Simulation summary

We ran r²SCAN with spin–orbit coupling on TiRuIrIn [F-43m] (remark: The undoped crystal's own electrons and holes change the coefficient by 10 μV/K or more up to 10²⁰ per cm³ at 300 K, up to 10²⁰ at 600 K and up to 10²⁰ at 900 K, and the second set's often at heavier doping and lower temperature too. Those values, of which some even have their sign reversed, hang on the overlap, and on giving electrons and holes the same relaxation time. HSE06 gives these bands a gap of 0.26 eV) and found that its thermoelectric power of the undoped crystal at 300 K with density-of-states scattering is 88 μV/K, its thermoelectric power of the undoped crystal at 600 K with density-of-states scattering is 71 μV/K and its thermoelectric power of the undoped crystal at 900 K with density-of-states scattering is 64 μV/K.